Calculated properties

Compound & Symmetry & Functional & Result \\
\hline
KNbH₂Cl₈ & No. 2 & r²SCAN+rVV10 & layer thickness z_max − z_min from atomic coordinates 5.81 Å; bulk interlayer spacing 6.56 Å; d_min (interlayer, atom to atom) 3.23 Å \\
MnGaSe3 & C2/m & r²SCAN+rVV10 & layer thickness z_max − z_min from atomic coordinates 8.50 Å; bulk interlayer spacing 10.01 Å; d_min (interlayer, atom to atom) 3.67 Å \\
BaCrC & No. 129 & r²SCAN+rVV10 & layer thickness z_max − z_min from atomic coordinates 5.52 Å; single-layer strain on separation from the parent crystal -0.8 %; bulk interlayer spacing 9.51 Å; d_min (interlayer, atom to atom) 4.78 Å \\
Pb4La2O7 & P-1 & r²SCAN+rVV10 & layer thickness z_max − z_min from atomic coordinates 6.70 Å; bulk interlayer spacing 9.68 Å; d_min (interlayer, atom to atom) 3.48 Å \\
VO(PO4) & P4/n & r²SCAN+rVV10 & layer thickness z_max − z_min from atomic coordinates 2.15 Å; single-layer strain on separation from the parent crystal -0.2 %; bulk interlayer spacing 4.16 Å; d_min (interlayer, atom to atom) 2.59 Å \\
In2SiS3 & P-1 & r²SCAN+rVV10 & layer thickness z_max − z_min from atomic coordinates 4.14 Å; bulk interlayer spacing 5.86 Å; d_min (interlayer, atom to atom) 3.37 Å \\
Pb2CdO2F2 & C2/m & r²SCAN+rVV10 & layer thickness z_max − z_min from atomic coordinates 3.03 Å; bulk interlayer spacing 5.22 Å; d_min (interlayer, atom to atom) 3.00 Å \\
Zr3TiSe8 & R-3m & r²SCAN+rVV10 & layer thickness z_max − z_min from atomic coordinates 3.18 Å; single-layer strain on separation from the parent crystal 0.0 %; bulk interlayer spacing 6.33 Å; d_min (interlayer, atom to atom) 3.81 Å \\
BaOs₂F₁₂ & No. 2 & r²SCAN+rVV10 & layer thickness z_max − z_min from atomic coordinates 7.79 Å; bulk interlayer spacing 8.66 Å; d_min (interlayer, atom to atom) 2.76 Å \\
C₄H₉CuNO₃ & No. 14 & r²SCAN+rVV10 & layer thickness z_max − z_min from atomic coordinates 8.55 Å; bulk interlayer spacing 8.17 Å; d_min (interlayer, atom to atom) 2.37 Å \\
Ta₂PdSe₄S₂ & No. 12 & r²SCAN+rVV10 & layer thickness z_max − z_min from atomic coordinates 3.98 Å; bulk interlayer spacing 6.17 Å; d_min (interlayer, atom to atom) 3.53 Å \\
Ba2RhSn & R3m & r²SCAN+rVV10 & layer thickness z_max − z_min from atomic coordinates 4.13 Å; single-layer strain on separation from the parent crystal 1.3 %; bulk interlayer spacing 8.77 Å; d_min (interlayer, atom to atom) 5.18 Å \\
CuGaF₆ & No. 12 & r²SCAN+rVV10 & layer thickness z_max − z_min from atomic coordinates 2.46 Å; bulk interlayer spacing 4.13 Å; d_min (interlayer, atom to atom) 2.89 Å \\
Ca₂FeCoB₂ & No. 115 & r²SCAN+rVV10 & layer thickness z_max − z_min from atomic coordinates 4.47 Å; single-layer strain on separation from the parent crystal 0.3 %; bulk interlayer spacing 8.03 Å; d_min (interlayer, atom to atom) 4.24 Å \\
CsC₃N₃Se₃ & No. 15 & r²SCAN+rVV10 & layer thickness z_max − z_min from atomic coordinates 8.49 Å; bulk interlayer spacing 11.16 Å; d_min (interlayer, atom to atom) 3.65 Å \\
BaAgSeI & No. 166 & r²SCAN+rVV10 & layer thickness z_max − z_min from atomic coordinates 11.40 Å; single-layer strain on separation from the parent crystal 0.0 %; bulk interlayer spacing 14.73 Å; d_min (interlayer, atom to atom) 4.30 Å \\
ScSAt & Pmmn & r²SCAN+rVV10 & layer thickness z_max − z_min from atomic coordinates 6.43 Å; single-layer strain on separation from the parent crystal 0.0 %; bulk interlayer spacing 9.21 Å; d_min (interlayer, atom to atom) 4.26 Å \\
CaS₂O₆ & No. 146 & r²SCAN+rVV10 & layer thickness z_max − z_min from atomic coordinates 2.84 Å; single-layer strain on separation from the parent crystal 0.9 %; bulk interlayer spacing 5.55 Å; d_min (interlayer, atom to atom) 3.16 Å \\
FeF4 & P21/c & r²SCAN+U+rVV10 & layer thickness z_max − z_min from atomic coordinates 2.94 Å; bulk interlayer spacing 4.60 Å; d_min (interlayer, atom to atom) 2.86 Å \\
C6H6CdN10O2S & P-1 & r²SCAN+rVV10 & layer thickness z_max − z_min from atomic coordinates 9.11 Å; bulk interlayer spacing 8.90 Å; d_min (interlayer, atom to atom) 2.27 Å \\
MgMo6Te6 & C2/m & r²SCAN+rVV10 & layer thickness z_max − z_min from atomic coordinates 6.39 Å; bulk interlayer spacing 7.95 Å; d_min (interlayer, atom to atom) 3.70 Å \\
Ba₃SrPd₂ & No. 12 & r²SCAN+rVV10 & layer thickness z_max − z_min from atomic coordinates 3.52 Å; bulk interlayer spacing 7.25 Å; d_min (interlayer, atom to atom) 4.65 Å \\
Ta₂Mo₂O₁₁ & No. 166 & r²SCAN+rVV10 & layer thickness z_max − z_min from atomic coordinates 9.10 Å; single-layer strain on separation from the parent crystal 0.4 %; bulk interlayer spacing 8.31 Å; d_min (interlayer, atom to atom) 3.17 Å \\
Ta2PtSe2S4 & C2/m & r²SCAN+rVV10 & layer thickness z_max − z_min from atomic coordinates 3.52 Å; bulk interlayer spacing 6.00 Å; d_min (interlayer, atom to atom) 3.50 Å \\
RhSnTe₄ & No. 12 & r²SCAN+rVV10 & layer thickness z_max − z_min from atomic coordinates 3.40 Å; bulk interlayer spacing 5.98 Å; d_min (interlayer, atom to atom) 3.70 Å \\
MnTeSe₄ & No. 12 & r²SCAN+rVV10 & layer thickness z_max − z_min from atomic coordinates 3.15 Å; bulk interlayer spacing 5.93 Å; d_min (interlayer, atom to atom) 3.45 Å \\
vanadium diselenide & No. 187 & r²SCAN+rVV10 & layer thickness z_max − z_min from atomic coordinates 3.17 Å; single-layer strain on separation from the parent crystal -0.2 %; bulk interlayer spacing 6.39 Å; d_min (interlayer, atom to atom) 3.75 Å \\
VTeS & No. 156 & r²SCAN+rVV10 & layer thickness z_max − z_min from atomic coordinates 3.17 Å; bulk interlayer spacing 6.37 Å; d_min (interlayer, atom to atom) 3.76 Å \\
C₄H₃N₃O₄Zn & No. 29 & r²SCAN+rVV10 & layer thickness z_max − z_min from atomic coordinates 7.20 Å; bulk interlayer spacing 6.99 Å; d_min (interlayer, atom to atom) 2.45 Å \\
CrNb₂Te₆ & No. 2 & r²SCAN+rVV10 & layer thickness z_max − z_min from atomic coordinates 3.84 Å; bulk interlayer spacing 6.96 Å; d_min (interlayer, atom to atom) 3.95 Å \\
Sn2Sb2Te5 & P-3m1 & r²SCAN+rVV10 & layer thickness z_max − z_min from atomic coordinates 14.74 Å; single-layer strain on separation from the parent crystal -0.4 %; bulk interlayer spacing 17.59 Å; d_min (interlayer, atom to atom) 3.84 Å \\
cobalt(II) hexafluoroantimonate & No. 2 & r²SCAN+U+rVV10 & layer thickness z_max − z_min from atomic coordinates 7.34 Å; bulk interlayer spacing 8.12 Å; d_min (interlayer, atom to atom) 2.82 Å \\